1. (101)-oriented alpha-cristobalite SiO2 with 4.9 Q3 Si-OH surface sites per nm², band of the Si-O stretch of OH bonded to Si (mixed with the motion of the slab's own bonds; the higher in wavenumber of 2 such; one mode per cell) at the reacting site after the step Ge-O-H* + HfCl4 → Ge-O-HfCl3* + HCl (earlier: GeCl4 binds at O-H and loses Cl as HCl, then H2O replaces the grafted group's Cl with OH, releasing HCl (three times)), supercell cross-section 1.6 nm²: DFT (PBEsol) (remark: the product may have lower forms) mean length of the stretching bonds 1.620 Å
2. diamond cubic Si (space group Fd-3m), In on Si's site next to S on Si's site, charge 0, spin 1/2, about C3v symmetry, nucleus: S with 3 Si at 2.38 to 2.39 Å and 1 In at 2.69 Å, part of the defect, 2.38 Å from the atom with the most spin: PBEsol on HSE06 geometries (remark: probably depends on the cell's size; the isotropic part lacks core polarization) isotropic ³³S hyperfine coupling a 191 MHz, axial ³³S hyperfine coupling b (A∥ = a + 2b) 1.22 MHz
3. bare monoclinic HfO2(001), Si atom (bonded to N and 3 C; Si-N 1.75 Å, Si-C 1.86 to 1.88 Å) of intact adsorbed SiMe3(NHSiMe3), coverage 0.95 per nm²: r2SCAN ΔSCF on r2SCAN+rVV10 geometries (remark: not checked against measurements; the surface is metastable, as it has a lower form; at best metastable, as a reacted form is lower; a bond of the surface opens) core-level Si 2p3/2 binding-energy shift (relative to Si bonded to N and 3 C in gaseous SiMe3(NHSiMe3)) -0.07 eV, initial-state part of the Si 2p3/2 shift (relative to Si bonded to N and 3 C in gaseous SiMe3(NHSiMe3)) 0.85 eV, final-state (screening) part of the Si 2p3/2 shift (relative to Si bonded to N and 3 C in gaseous SiMe3(NHSiMe3)) -0.92 eV
4. near-interface dangling-bond defect on a C atom bonded to three Si atoms, in SiO2 on the polar (0001)/(000-1) surfaces of 4H-SiC, 0.8 Å into the 4H-SiC from interface 2, the C face, (000-1), of 4H-SiC against SiO2, total charge 0, reaction: C-H + HCl → C-Cl + H2: DFT (r2SCAN) (remark: one path at one site in one model; an end point may not be fully relaxed; the reactants have a lower arrangement; not checked against measurements) energy of the initial state relative to the neutral passivated site alone and HCl in the gas 0.46 eV
5. the reaction Hf(cyclo[CCHCHCHCH])Cl3* → HfCl3* + cyclo[CCHCHCHCH]* on Si-terminated HfSi(210) (axes b < c < a): rev-vdW-DF2 (remark: this method puts whole depositions too far uphill; an adsorbate's ring lies on the surface, and has nearly left its metal) reaction energy (each species adsorbed separately) -0.07 eV
6. amorphous gallium-zinc oxide (1:5 Ga:Zn), Zn atom (bonded to 4 O; 3.88 Å from the defect) at an O vacancy (charge 0; the missing O was bonded to 1 Ga and 2 Zn; nearest metals Ga at 1.5 Å, Zn at 1.5 Å, Zn at 1.8 Å, Ga at 3.1 Å and Zn at 3.2 Å): LAK on r2SCAN geometries (remark: such values missed their lab check; a learned potential made the glass) quadrupole coupling C_Q of ⁶⁷Zn 25.6 MHz
7. 3C-SiC (space group #216), Zn at the Si position (ZnSi), 3C, charge state +1, S = 3/2, approximately Td symmetry: PBEsol on HSE06 geometries (remark: such values missed their lab check; not corrected for spin contamination; values under 150 MHz may be the supercell's) zero-field splitting D (spin-spin part only) 0.00 MHz, size of the zero-field splitting E (spin-spin part only) 0.00 MHz
8. clean Au(111) single-crystal surface, ordered monolayer of the thiol C6H5F9S (R-SH → RS* + ½ H2, R = 1H,1H,2H,2H-perfluorohexyl), grafting density 2.75 molecules/nm², 1 per simulation cell: rev-vdW-DF2 (remark: not checked against measurements; without the metal adatoms that real thiolates bind; without the herringbone reconstruction) reaction energy per molecule (from the uncoated surface and the gas, negative if favourable) -1.01 eV, reaction energy per area (from the uncoated surface and the gas, negative if favourable) -2.8 eV/nm²
9. amorphous indium-gallium oxide (1:1 In:Ga), O atom (bonded to 1 In and 2 Ga; 2.89 Å from the defect) at an O vacancy with one H 2.5 Å away (charge -1; as H on metal; the missing O was bonded to 3 In; the metals nearest to the vacant site are In at 1.6 Å, In at 1.9 Å, In at 2.2 Å, Ga at 3.2 Å and In at 3.5 Å): HSE06 on r2SCAN geometries (remark: such values missed their lab check; a learned potential made the glass; metals trap two of the electrons, and in HSE06 such forms are almost never as stable as charge +1) quadrupole coupling C_Q of ¹⁷O 6.10 MHz
10. hydroxylated anatase TiO2(001) surface (4.7 terminal OH/nm²), C atom (bonded to H, C and N; 2.3 Å above the adsorbate-free surface's top heavy atom) of intact adsorbed imidazole, surface coverage 0.78 nm⁻²: HSE06 ΔSCF on r2SCAN+rVV10 geometries (remark: not checked against measurements; the real surface's full reconstruction is left out) core-level C 1s binding-energy shift (relative to C bonded to H, C and N in gaseous imidazole, 1.37 and 1.37 Å from its heavy neighbours) 0.31 eV
11. heavily doped GaP (F-43m) with 3.12% substitution of P by Ge ([Ge] = 7.7×10²⁰ cm⁻³), periodic dopants in the neutral charge state, lattice vectors of the r2SCAN-relaxed undoped host: DFT (r2SCAN) (remark: the same calculation in HSE06 missed its lab check) change from spin-orbit coupling in the optical effective mass (undoped host with as many holes in rigid bands) 5 %
12. In1 P1, Be-vacancy pair (BeIn–VP), charge 0, Cs symmetry, local vibrational mode: the 6th highest of 9, mostly of atoms other than the defect's Be, in a phonon gap: DFT (r2SCAN) (remark: its lab check passed, but had no case like this) harmonic wavenumber 276 cm-1
13. amorphous indium-gallium oxide (1:5 In:Ga), O atom (bonded to 1 In and 2 Ga at 1.86 to 2.10 Å), quenched sample no. 7, free of defects: r2SCAN with semicore states (remark: such values missed their lab check; a learned potential made the glass) quadrupole coupling C_Q of ¹⁷O 4.59 MHz
14. Ge(111) capped by a monolayer of H, one on each topmost Ge, etch step (*Ge)2GeI2 + I2(g) → (*Ge)GeI3 + *GeI (I2 breaking the Ge-Ge back bond; once the site has reacted with 1 HI), 1.25 nm^2 surface supercell: r2SCAN+rVV10 (remark: other bonds change too) zero-point correction to the activation barrier (from the adsorbed state) -0.03 eV, zero-point correction to the transition-state energy (relative to the separated reactants) -0.01 eV
15. amorphous In-Ga-Zn-O (In:Ga:Zn = 1:1:2), O atom (bonded to 2 In and 2 Zn; 2.94 Å from the defect) at an O vacancy (charge +2; the missing O was bonded to 4 In; nearest metals In at 2.3 Å, In at 2.4 Å, In at 2.4 Å, Zn at 2.8 Å and In at 3.3 Å): LAK on r2SCAN geometries (remark: such values missed their lab check; a learned potential made the glass; includes a lasting rearrangement of the glass) quadrupole coupling C_Q of ¹⁷O -2.84 MHz
16. clean (0001) surface of β-Si3N4, C atom (in C6H17N2Si; bonded to 3 H and N; C-N 1.50 Å; one of 3 alike) of reacted SiMe2(NMe2)2 (split into C6H17N2Si (on N and Si) and H (on N)), surface coverage 0.67 nm⁻²: PBEsol ΔSCF on r2SCAN+rVV10 geometries (remark: not checked against measurements; the surface is metastable, as it has a lower form; other products may be lower) core-level C 1s binding-energy shift (relative to C bonded to 3 H and N in gaseous SiMe2(NMe2)2) 0.60 eV
17. the reaction SiH2I2* → SiHI2* + H* on Si-terminated PtSi(011) (axes b < a < c) precovered with 17.7 Pt per nm², 1.58 nm² cell: optB88-vdW//rev-vdW-DF2 (remark: the same calculation in rev-vdW-DF2 missed its lab check on clean surfaces' barriers; a pose with a barely broken bond is lower; an adsorbed state may be short-lived; the saddle is mainly another motion than the bond's breaking) reverse activation barrier from the separately adsorbed products 1.04 eV
18. the reaction H2O* → OH* + H* on Rh(211) precovered with 7.5 O per nm², 1.07 nm² cell: rev-vdW-DF2 O-H distance in the transition state (breaking bond) 1.50 Å, magnitude of the transition state's imaginary frequency (rigid slab) 704 cm-1, net Bader charge on the adsorbate in the transition state -0.24 e, zero-point correction to the forward barrier -0.20 eV
19. amorphous gallium-zinc oxide (1:1 Ga:Zn), O atom (bonded to 2 Ga and 2 Zn; 3.11 Å from the defect) at interstitial H (charge -1; as a hydroxyl; nearest metals Zn at 2.2 Å, Zn at 2.4 Å, Ga at 2.5 Å, Ga at 3.0 Å and Ga at 3.0 Å): HSE06 on r2SCAN geometries (remark: such values missed their lab check; a learned potential made the glass; metals trap two of the electrons; includes a lasting rearrangement of the glass; the sign means little, as η is near 1) quadrupole coupling C_Q of ¹⁷O -3.05 MHz
20. NiCl2* on Al-terminated NiAl(100): rev-vdW-DF2 shortest bond from adsorbate Ni to surface Al 2.37 Å, shortest bond from adsorbate Ni to surface Ni 2.74 Å, shortest bond from adsorbate Cl to surface Al 2.27 Å, Ni-Cl bond length within the adsorbate 2.36 Å
21. zinc-blende BP (space group F-43m), Sb on B's site, charge +1, 1 unpaired electron: r2SCAN + T-matrix (remark: not checked against measurements; leaves out scattering by the defect's spin or reorientation) lowest resonant phonon-scattering frequency (sharp or broad, from the scattering phase shifts) 2.9 THz
22. gas-phase reaction MoH2Cp2 + SiF(OSiH3)3 → MoH2CpF + Si(OSiH3)3(cyclo[CHCHCHCHCH]), second reactant: a molecular model of a fluoride; surface modeled: silica: PBE0-D3(BJ)//ωB97X-D3(BJ) (remark: not checked against measurements) reaction enthalpy at 298 K 249.1 kJ/mol
23. a shorted capacitor of wurtzite Al0.67Sc0.33N (0001) between Ti-ended TiN(111) electrodes, 8 cation planes thick, ordered alloy with zigzag chains of the rarer cation, rock-salt TiN strained to fit the film, abrupt single-domain model, with Hf in place of all the outermost cations at its top interface, at the top electrode: RPBE on r2SCAN+rVV10 geometries (remark: the same calculation in r2SCAN+rVV10 missed its lab check; the electrode is strained by up to 5.6%; includes any change in the interface's bonding) change in the electron barrier on polarization switching (pointing away from the electrode minus toward it) -0.13 eV
24. Zn2SiO4 glass, reaction Zn-O + HCl → Zn-Cl + H-O of one molecule with one Zn-O bond, lowest value found among bonds of this type: r2SCAN+rVV10 (remark: this method missed its lab check on reaction energies; a learned potential made the glass; the search is unsure in glasses with a metal; the attacked bond doesn't fully break) reaction energy (from the free gas and the empty glass, negative if favourable) -2.20 eV